With HSE06, we obtain for substitutional Be on the In site neighboring substitutional C on the P site (Be$_{In}$–C$_{P}$) in InP an association energy for E$_{F}$ = E$_{v}$ + E$_{g}$/2 (isolated defects minus complex) of -0.63 eV, an association energy for n-type limit, E$_{F}$ = E$_{c}$ (isolated defects minus complex) of -0.63 eV and an association energy for neutral pair from neutral constituents (isolated defects minus complex) of -0.17 eV.
With r2SCAN, we obtain for the (001) surface of YFeSi2 (P21/m) (ending in Si over Y) a μ$_{loc}$ (topmost Fe atoms) of 0.73 μB.
With r²SCAN+U, we obtain for a neutral F-site vacancy (V$_{F}$) in CrNbF$_{6}$ (I4/mmm, tetragonal) (4e (0, 0, 0.28), F-rich environment) an energy of formation of 5.63 eV.
With r2SCAN, we obtain for a Ca-site vacancy neighboring a H interstitial (V$_{Ca}$–H$_{i}$) in alpha-CaF$_{2}$ (remark: v_Ca–H_i(-3) may not be converged) a metastable trap level E$_{t}$ − E$_{v}$ (−2/−3) of 5.60 eV.
Calculations on a Ge-site vacancy (V$_{Ge}$) in Cd$_{2}$SnGeP$_{4}$ (I$\bar{4}$, tetragonal) with r²SCAN with HSE06 band edges yield a FWHM at 300 K of the luminescence from electron capture by a centre of charge +2 of 0.39 eV.
With r2SCAN, we obtain for the (101) surface of Sc$_{2}$Co (I4/mcm, tetragonal) (Sc-terminated, with Co beneath) a shift of the outer Sc atoms toward the vacuum, relative to the slab midplane of -0.02 Å.
Calculations on substitutional Al on the Y site neighboring substitutional Hf on the Y site (Al$_{Y}$–Hf$_{Y}$) in cubic Y$_{2}$O$_{3}$ (Ia$\bar{3}$, cubic) with HSE06 yield an association energy for Fermi level at the host's own trapped hole's level (isolated defects minus complex) of -0.51 eV, an association energy for E$_{F}$ = E$_{v}$ + E$_{g}$/2 (isolated defects minus complex) of 0.21 eV, an association energy for n-type limit, E$_{F}$ = E$_{c}$ (isolated defects minus complex) of 0.16 eV and an association energy for neutral pair from neutral constituents (isolated defects minus complex) of 0.36 eV.
Calculations on P$_{i}$ migration in KZnP (P6$_{3}$/mmc, hexagonal) (path: the easiest) with r²SCAN on a learned potential's paths yield a migration energy of 1.21 eV.